[rev-vdW-DF2//r2SCAN+rVV10] clean Ru(0001), bis(cyclopentadienyl)ruthenium adsorbed on a full inhibitor layer of aniline (bound by aniline → C6H6N* + ½ H2; 1.9 per nm²), 1.57 nm² cell (remark: not checked against measurements): ΔE_ads for the molecularly adsorbed state (negative = stable) = -0.76 eV
[rev-vdW-DF2//r2SCAN+rVV10] amorphous SiO2 with 4.1 OH per nm², tricarbonyl(trimethylenemethane)ruthenium adsorbed on a full inhibitor layer of 1,2,4-triazole (bound by triazole + OH* → C2H2N3* + H2O; 3.4 per nm²), less one molecule per cell,, 1.45 nm² cell (remark: not checked against measurements; one patch of a glass that a learned potential made; the slab has a lower form): ΔE_ads for the molecularly adsorbed state (negative = stable) = -0.61 eV
[optB88-vdW//r2SCAN+rVV10] NH2/NH-terminated amorphous Si3N4 (4.3 NH2/nm², 4.3 NH/nm²), RuO4 adsorbed on a full inhibitor layer of benzotriazole (bound by benzotriazole + NH2* → C6H4N3* + NH3; 3.4 per nm²), less one molecule per cell,, 1.16 nm² cell (remark: not checked against measurements; one patch of a glass that a learned potential made; the slab has a lower form): ΔE_ads for the molecularly adsorbed state (negative = stable) = -0.81 eV
[r2SCAN+rVV10] bare W(110), ZrCl4 adsorbed on a full inhibitor layer of aniline (bound by aniline → C6H6N* + ½ H2; 2.0 per nm²), 1.48 nm² cell (remark: not checked against measurements; the reference layer relaxed to a lower form): ΔE_ads for the molecularly adsorbed state (negative = stable) = -2.42 eV